First-principles data

Within transition-state theory on optB88-vdW//r²SCAN+rVV10, the reaction Cl* + SiHCl3 → H* + SiCl4 on Cl-passivated Si(100)-2×1 with each dimer atom bonded to one Cl (1.18 nm² cell, gas at 10 Pa) (remark: r2SCAN+rVV10 missed its lab check on sticking probabilities) is found to have a common logarithm of the net per-site reaction rate in s⁻¹ at 150 °C, competition from other reactions ignored of -19.1, a common logarithm of the net per-site reaction rate in s⁻¹ at 250 °C, competition from other reactions ignored of -15.5, a common logarithm of the net per-site reaction rate in s⁻¹ at 350 °C, competition from other reactions ignored of -13.1 and a common logarithm of the net per-site reaction rate in s⁻¹ at 450 °C, competition from other reactions ignored of -11.3.
Within r²SCAN+rVV10, diffusion of the Co vacancy in bulk B20 CoSi (remark: the same calculation in r2SCAN missed its lab check; the saddle's electronic state is unsure) is found to have a migration barrier Em of 3.46 eV.